First-principles data

Calculations on a neutral vacancy on the tantalum sublattice in C2TaV [R-3m, rhombohedral] (pure-element reservoirs, 28-atom supercell) with PET-OMAD-S (machine-learned potential) yield a ΔEf of 4.32 eV.
With GGA-PBEsol, we obtain for the neutral copper interstitial in Cd2SSe [P3m1, trigonal] (pure-element reservoirs, 36-atom supercell) a ΔEf of 1.74 eV.
Calculations on a neutral native strontium interstitial in Mg2N2Sr [P-3m1, trigonal] (pure-element reservoirs, 30-atom supercell) with GGA-PBE yield a ΔEf of 7.19 eV.
Calculations on the neutral hydrogen interstitial in CoNiSi6Ti [P3m1, trigonal] (pure-element reservoirs, 36-atom supercell) with r²SCAN (remark: doubtful: it includes the strain energy of another functional's geometry) yield a ΔEf of 0.46 eV.
Calculations on the neutral oxygen interstitial in CNZr3 [R-3, rhombohedral] (pure-element reservoirs, 30-atom supercell) with DFT-LDA (remark: doubtful: it includes the strain energy of another functional's geometry) yield a ΔEf of -6.43 eV.
With GGA-PBEsol, we obtain for a neutral C interstitial in TiCrC2 [R-3m] (28-atom cell, from the pure elements) a ΔEf of 3.29 eV.
With GGA-PBE, we obtain for a neutral vacancy on the oxygen sublattice (next to 1 Ge and 2 Sn) in GeO4Sn [Cmmm, orthorhombic] (pure-element reservoirs, 24-atom supercell) a ΔEf of 3.60 eV.
Calculations on a neutral vacancy on the gallium sublattice in 2H-copper gallium oxide (pure-element reservoirs, 32-atom supercell) with GGA-PBEsol yield a ΔEf of 6.86 eV.
Calculations on a neutral yttrium-on-scandium antisite (site 1 of 3) in N3Sc2Y [P2/m, monoclinic] (pure-element reservoirs, 24-atom supercell) with SevenNet-l3i5 (machine-learned potential) yield a ΔEf of 0.44 eV.
Calculations on a neutral Nb vacancy (next to 5 C) in TiNbCN [P-6m2] (36-atom cell, from the pure elements) with r²SCAN+rVV10 yield a ΔEf of 4.70 eV.
Calculations on a neutral vacancy on the aluminum sublattice (site 4 of 5) in Al5GaN6 [P3m1, trigonal] (pure-element reservoirs, 48-atom supercell) with SevenNet-0 (machine-learned potential) yield a ΔEf of 8.95 eV.
Calculations on a neutral tellurium-on-platinum antisite (site 1 of 4) in Pt4Se5Te3 [P3m1, trigonal] (pure-element reservoirs, 36-atom supercell) with GGA-PBE (remark: doubtful: it includes the strain energy of another functional's geometry) yield a ΔEf of 1.86 eV.
Calculations on a neutral As vacancy (site 2 of 5) in In2Ga8As5Sb5 [P1] (40-atom cell, from the pure elements) with WC (remark: doubtful: it includes the strain energy of another functional's geometry) yield a ΔEf of 2.45 eV.
Calculations on the neutral nitrogen interstitial in HfSi6Ta2 [C222, orthorhombic] (pure-element reservoirs, 36-atom supercell) with PET-MAD-S 1.6 (machine-learned potential) yield a ΔEf of 0.38 eV.
Calculations on a neutral Mn vacancy in MnB2 [P6/mmm] (24-atom cell, B-rich) with GGA-PBE (remark: not the ground state) yield a ΔEf of 0.20 eV.
With MACE-MPA-0+D3(BJ) (machine-learned potential), we obtain for a neutral vacancy on the indium sublattice in GaInS2 [P63mc, hexagonal] (biaxially strained by +1.5% in the (0001) plane, supercell of 32 atoms, pure-element chemical potentials) a ΔEf of 2.93 eV.
With r²SCAN, we obtain for a neutral vacancy on the tungsten sublattice (site 2 of 2) in MoSi8W3 [Cmmm, orthorhombic] (pure-element reservoirs, 36-atom supercell) a ΔEf of 3.42 eV.
Calculations on a neutral native nitrogen interstitial in Ge5N8Si [I-4, tetragonal] (pure-element reservoirs, 28-atom supercell) with GGA-PBE (remark: doubtful: it includes the strain energy of another functional's geometry) yield a ΔEf of 4.05 eV.
Calculations on a neutral vacancy on the zirconium sublattice in Si6Ta2Zr [C222, orthorhombic] (pure-element reservoirs, 36-atom supercell) with SCAN (remark: doubtful: it includes the strain energy of another functional's geometry) yield a ΔEf of 4.26 eV.
Calculations on the neutral hydrogen interstitial in N2TiZr [R-3m, rhombohedral] (pure-element reservoirs, 32-atom supercell) with PET-OMat-S (machine-learned potential) yield a ΔEf of 1.61 eV.
With DFT-LDA, we obtain for a neutral vacancy on the tungsten sublattice in MoO4W [P-6m2, hexagonal] (pure-element reservoirs, 24-atom supercell) (remark: doubtful: it includes the strain energy of another functional's geometry) a ΔEf of 5.90 eV.
With PBE+D3, we obtain for a neutral Te vacancy in trigonal Te [P3121] (27-atom cell, from the pure elements) (remark: doubtful: it includes the strain energy of another functional's geometry) a ΔEf of 0.68 eV. In the lab, Te (P3121) shows a vacancy formation energy of 0.8 eV (single crystal, approximate, from quenched-in acceptor concentration attributed to vacancies, quenching).
With GGA-PBE, we obtain for a neutral vacancy on the germanium sublattice (site 1 of 3) in Ge3Si5 [R3m, rhombohedral] (32-atom supercell, Ge-rich conditions) (remark: doubtful: it includes the strain energy of another functional's geometry) a ΔEf of 2.29 eV.
Calculations on a neutral S-on-Mo antisite (next to 2 S and 4 Se) in WMo3S6Se2 [Pmm2] (24-atom cell, from the pure elements) with PBE+D3(BJ) yield a ΔEf of 5.42 eV.